| compound | symmetry | system | theory | remark | result |
|---|---|---|---|---|---|
| Al(CH3)3* → Al(CH3)2* + CH3* step on Al-terminated θ-CuAl2(001) at a pre-coverage of 2.2 Me2NCH2CH(Me)O per nm² | - | 1.83 nm² cell, dmap: 1-dimethylamino-2-propoxide | r²SCAN+rVV10//rev-vdW-DF2 | this method puts whole depositions too far uphill; the surface itself rearranges | reaction energy (each species adsorbed separately) 0.36 eV |
| Mg_Ta defect at a depth of 0.6 Å in N-terminated ε-TaN(10-11) | - | - | r²SCAN+rVV10 on rescaled rev-vdW-DF2 geometries | the same calculation in rev-vdW-DF2 missed its lab check on pure metals | substitution energy (Mg taken from solid Mg, Ta returned to solid Ta) -0.14 eV; segregation energy (from the like site 3.7 Å deep, negative if this site is favored) -1.45 eV |
| reaction Ru(Me-amd)2(CO)2* → Ru(CH3NC(CH3)NCH2)(Me-amd)(CO)2* + H* on Al-terminated RuAl(100) precovered with 2.5 CH3 per nm² | - | 1.61 nm² cell, Me-amd: N,N'-dimethylacetamidinate | harmonic transition-state theory on RPBE//rev-vdW-DF2 | the barrier may be far too high, as the path may not begin at the reactant's lowest pose; may be too fast, as any rise to the separated fragments isn't counted | log10 of the forward rate constant in s⁻¹ (200 °C) -2.5; log10 of the forward rate constant in s⁻¹ (300 °C) 0.4; log10 of the forward rate constant in s⁻¹ (400 °C) 2.4 |
| a-Al2O3 functionalized with OH at 7.2 groups/nm² | - | C atom (bonded to 2 H and 2 C) of intact adsorbed (3-aminopropyl)triethoxysilane, surface concentration Γ = 0.45 nm⁻² | r²SCAN+rVV10 | one small patch, and a learned potential made the glass; the surface is metastable, as it has a lower form | bond length C-H 1.09 Å; shortest bond length C-C 1.52 Å; longest bond length C-C 1.54 Å; height above the adsorbate-free surface's top heavy atom 0.7 Å |
| F out-diffusion at the Co/Si-terminated CoSi2(110) surface | - | 1.2 F/nm², most stable site at 2.15–4.3 Å depth → most stable site at depth ≤ 2.15 Å | BEEF-vdW on rescaled rev-vdW-DF2 geometries | not checked against measurements; not the effective barrier, as the route passes a lower minimum that would trap the atom | energy of the saddle point relative to the starting site (without zero-point energy) 0.63 eV |
| one Mn atom on free-standing pristine monolayer WSe2 in the 1H phase, under 4% biaxial tension | - | adsorbed state, 81-atom supercell of the sheet | r²SCAN+rVV10 | the spin state depends on the k-mesh | highest filled level relative to the vacuum (on the atom's side) -4.26 eV; lowest empty level relative to the vacuum (on the atom's side) -4.16 eV |
| In-Ga-Zn oxide (amorphous, 2:3:1 metal atomic ratio) | - | O atom (neighbours Ga at 1.78 Å (which has 4 O), In at 2.05 Å (5 O), In at 2.18 Å (6 O)), pristine structure from quench run 5, 1 eV line broadening, absolute energy scale set by the measured peak of ZnO | r²SCAN with half a core hole | not checked against measurements; a learned potential made the glass | peak cross-section of the O K-edge absorption (1st of 3 peaks) 0.95 Mb; peak cross-section of the O K-edge absorption (2nd of 3 peaks) 0.93 Mb; peak cross-section of the O K-edge absorption (3rd of 3 peaks) 0.39 Mb |
| the aqueous cleavage of the Si-Si bond of Si(SiH3)F2-SiH3 (a cluster model of silicon) by HF2⁻ | - | 2 further explicit waters, etchant at 1 mol/L, associative path | ωB97M-V/SMD//B3LYP-D4 | this method missed its lab check; in ωB97M-V/SMD it lies below a neighboring minimum, so is no barrier from that side | Gibbs energy of the first transition state relative to the separated reactants (Si-F forms, 25 °C) 14.2 kJ/mol; Gibbs energy of the third transition state relative to the separated reactants (Si-O forms and 3 H transfers, 25 °C) 47.0 kJ/mol |
| gas-phase dissociative ionization e⁻ + NiCl2(tmeda) → NiCl(tmeda) + Cl⁺ + 2 e⁻ | - | tmeda: tetramethylethylenediamine | PBE0-D3(BJ)//ωB97X-D3(BJ) | not checked against measurements; the double hybrid and the other functionals disagree | thermochemical threshold energy at 0 K 16.67 eV |
| hexagonal La2O3 | P-3m1 | Zr on La's site next to a vacancy of O, charge 0, spin 1/2, on the O site with 4 La at a mean 2.39 Å, about Cs symmetry, nucleus: La with 7 O at 2.37 to 2.88 Å, 3.62 Å from the atom with the most spin, mean of 2 alike | HSE06 | hardly checked against measurements for such a metal; this charge is never the stable one; the orbital term is left out, and may be large; the isotropic part lacks core polarization | principal ¹³⁹La hyperfine value (smallest in size) -9.41 MHz; principal ¹³⁹La hyperfine value (middle in size) -15.7 MHz; principal ¹³⁹La hyperfine value (largest in size) -17.2 MHz |
| HfZrO4 | P21 | interstitial Pd, an ordered alloy, in the growth that favours it most, with chemical potentials relative to the elements of 0 eV for Pd | r²SCAN with HSE06 band edges | a lower state may be missing; not checked against measurements | formation energy with Fermi level at valence band top (charge -3) 19.02 eV; formation energy with Fermi level at valence band top (charge -4) 24.16 eV; formation energy with Fermi level in mid gap 5.28 eV |
| Ru(0001) with no preadsorbed species | - | band of the symmetric C-H stretch of CH2 bonded to O and Ru (one mode per cell) at the reacting site after the step OMe* → H2C=O* + H* (earlier: OMe is adsorbed alone), cell area 1.0 nm² | rev-vdW-DF2 | not checked against measurements; the product may have lower forms | infrared intensity (per cell, field normal to the surface) 6.5 km/mol |
| Zn(C2H5)2 adsorbate on Mo(110) precovered with acetylacetonate (acac) at an areal density of 2.3 nm⁻² | - | 1.75 nm² cell, acac: acetylacetonate | rev-vdW-DF2 | it may split as it lands; the layer has a lower arrangement that the search missed | shortest bond from adsorbate Zn to surface Mo 2.75 Å; shortest bond from adsorbate C to surface Mo 2.31 Å; shortest bond from adsorbate H to surface Mo 2.04 Å; longest Zn-C bond length within the adsorbate 2.21 Å; longest C-C bond length within the adsorbate 1.53 Å; C-H bond length within the adsorbate 1.16 Å |
| nitrogen incorporated in place of oxygen in the amorphous InGaZnO4 network | - | mean over 3 sites with 1 In + 2 Ga + 1 Zn around the replaced O | HSE06 | a learned potential made the glass; not checked against measurements, and a related check on crystals missed; a single hole may be bound too weakly | transition level below conduction band (+1/0) 0.65 eV |
| splitting of surface-bound SiCl2CH3 into surface-bound SiClCH3 and one chlorine adatom on the nickel/silicon-terminated (010) face of NiSi (b the shortest axis, c the longest) | - | - | r²SCAN+rVV10//rev-vdW-DF2 | not checked against measurements | reaction energy (each species adsorbed separately) -0.75 eV |
| α-quartz SiO2 | P3221 | Hf on Si's site next to Zr on Si's site, charge -1, spin 1/2, about C1 symmetry, nucleus: O with 1 Si at 1.59 Å and 1 Hf at 1.95 Å, 4.65 Å from the atom with the most spin | HSE06 | a lower, rearranged state exists | net p spin on the atom (in its PAW sphere) 0.012 electrons |
| an extra Au atom in amorphous Ru70Ta30 | - | relaxed from the largest voids, mean over sites | r2SCAN | a learned potential made the glass | Bader charge of Au (at rest) -0.94 e; Bader volume of Au (at rest) 18.4 Å³; magnetic moment of Au (at rest) 0 μB; distance from Au to its nearest atom (at rest) 2.61 Å |
| β-Ga2O3 | C2/m | lithium–nitrogen defect pair (Li_i–N_O), charge 0, on the O site with 4 Ga at 1.87 to 2.07 Å, atom: Ga with 5 O at 1.89 to 2.20 Å, 1 N at 1.91 Å and 1 Li at 2.30 Å, 1.9 Å from the defect | PBEsol ΔSCF on r²SCAN geometries | such values missed their lab check, which had only other elements | core-level Ga 2p binding-energy shift (relative to the same site in the perfect crystal) -0.13 eV; core-level Ga 2p binding-energy shift (relative to the mean over Ga's sites in the perfect crystal) -0.20 eV |
| a-CaMgSi2O6 | - | one Ar atom, energetically preferred site in one glass model, centered 2.42 Å from the nearest atom of the unperturbed network, closest approach Ar–O at 2.70 Å | PBE0-D3(BJ) on r²SCAN+rVV10 geometries | not checked against measurements; a learned potential made the glass | solution energy (from the free gas, negative if bound) 0.67 eV |
| amorphous In-Ga-Zn oxide (In:Ga:Zn = 3:2:1) | - | O atom (bonded to 2 In and 1 Ga at 1.81 to 2.22 Å), defect-free, quenched sample 3 | LAK on r²SCAN geometries | such values missed their lab check; a learned potential made the glass; the sign means little, as η is near 1 | quadrupole coupling C_Q of ¹⁷O 4.78 MHz |
| clean (110) facet of NiAl | - | ordered monolayer of the amine C10H6F17N (R-NH2 → RNH2*, R = 1H,1H,2H,2H-perfluorodecyl), packing density 2.89 molecules/nm², 1 per supercell | rev-vdW-DF2 | this kind of calculation missed its lab check | monolayer thickness (from the uncoated surface's top atom to the molecules', not counting H) 11.8 Å |
| aqueous oxidation of the Si-H bond of Si(CH3)3-H (a cluster model of hydrogen-rich SiC or SiCO) by H2O2 | - | oxidation in a single elementary step, 1 molar etchant, 3 more waters included explicitly | LC-ωPBE-D3(BJ)/SMD//B3LYP-D4 | this method missed its lab check; B3LYP-D4 and ωB97M-V disagree, so the saddle may be misplaced | Gibbs energy barrier at 25 °C (largest rise from the reactants or any minimum reached first) 186.7 kJ/mol; log10 of the Eyring rate per bond in s⁻¹ (25 °C, 1 mol/L of etchant) -19.9 |
| amorphous In-Ga-O with In:Ga = 1:1 | - | metal atom (of those within 4 Å) whose 1s level changes most at interstitial H (charge +1) | HSE06 ΔSCF on r²SCAN geometries | not checked against measurements; a learned potential made the glass; some sites include a lasting rearrangement of the glass | scatter (1σ) of the core-level Ga 2p binding-energy shift (over 13 sites where that is Ga) 0.28 eV; scatter (1σ) of the core-level In 3d binding-energy shift (over 19 sites where that is In) 0.26 eV |
| amorphous In-Zn-O with In:Zn = 2:1 | - | O atom (bonded to 4 In; 3.04 Å from the defect) at an O vacancy holding one H (charge +1; as H on metal; the missing O was bonded to 4 In; nearest metals In at 2.1 Å, In at 2.2 Å, In at 2.4 Å, In at 2.8 Å and Zn at 3.7 Å) | LAK on r²SCAN geometries | such values missed their lab check; a learned potential made the glass; the structure isn't a minimum in HSE06 | quadrupole coupling C_Q of ¹⁷O 2.38 MHz |
| gallium vacancy in the vicinity of the interface between a pseudomorphic In0.5Ga0.5As layer and InP(001) | - | in In0.5Ga0.5As, 2.3 Å from interface 1, bonded to 4 As atoms | HSE06 | one site in one model; the defect moves or rebonds away from this site | net spin moment (charge state -1) 0.00 μB; shortest distance across the vacancy, As-As (charge state -1) 2.51 Å |
| two H at a single O vacancy site in amorphous In Ga Zn oxide with In, Ga and Zn in the atomic ratio 1:3:6 | - | per-site values, averaged | HISS + transition-state theory with r²SCAN prefactors | a learned potential made the glass; not checked against measurements; a larger cell would probably lower r2SCAN's barrier at some sites | log10 of the lowest-barrier hop's rate per second (charge 0, from two H on metals to H2, at 100 °C) -5.4; log10 of the lowest-barrier hop's rate per second (charge 0, from two H on metals to H2, at 250 °C) 0.0; log10 of the lowest-barrier hop's rate per second (charge 0, from two H on metals to H2, at 400 °C) 2.9 |
| Pca2₁ Hf0.75Zr0.25O2 with 3.12% Ba on cation sites, compensated by vacancies on 1.56% of O sites | - | no applied stress, Hf23Zr8BaO63 quasirandom supercell (one configuration), homogeneous reversal via polar-spacer layer interchange | PBEsol | not checked against measurements | energy of the reversed state relative to the start, with the dopants left in place 26.7 meV per formula unit; spontaneous polarization (half the charge switched along c) 49.2 μC/cm² |
| wurtzite ZnO doped with 25% Cd on the cation sites | - | (0001) epitaxial film, +2% biaxial strain, alloy modeled by one Zn36Cd12O48 SQS | r²SCAN+rVV10 | - | mean Bader charge of Cd 1.22 e |
| nitrogen on the silicon site near the SiO2/silicon(001) interface | - | depth 1.4 Å in Si (interface 2), site coordinated by 4 Si | HSE06 | one site in one model | net spin moment (charge state -1) 0.00 μB; length of the N atom's shortest bond, to Si (charge state -1) 1.785 Å; intrinsic atomic orbital (IAO) charge of the N atom (charge state -1) -1.04 e |
| gaseous TiF3 | - | name: titanium trifluoride | binary-encounter-Bethe (BEB) theory on G0W0 levels//ωB97X-D3(BJ) | not checked against measurements | electron-impact ionization rate coefficient (Maxwellian electrons, kT = 2 eV) 5.1e-17 m³/s; electron-impact ionization rate coefficient (Maxwellian electrons, kT = 3 eV) 5.3e-16 m³/s; electron-impact ionization rate coefficient (Maxwellian electrons, kT = 5 eV) 4.7e-15 m³/s; electron-impact ionization rate coefficient (Maxwellian electrons, kT = 10 eV) 3.2e-14 m³/s |
| HfO2 (amorphous, surface OH: 6.7 nm⁻²) | - | band of the O-H stretch of OH bonded to two Hf (2 modes per cell) at the reacting site before the step O-H* + MoO2Cl2 → O-MoO2Cl* + HCl, cell area 1.2 nm² | r²SCAN+rVV10 | not checked against measurements; one small patch, and a learned potential made the glass | infrared intensity (per cell, field normal to the surface) 64 km/mol |
| CH3O adsorbed on Ir(211) precovered with 1.6 (Cp) per nm² | - | 1.82 nm² cell | rev-vdW-DF2 | - | shortest bond from adsorbate O to surface Ir 2.10 Å; C-H bond length within the adsorbate 1.10 Å; C-O bond length within the adsorbate 1.44 Å |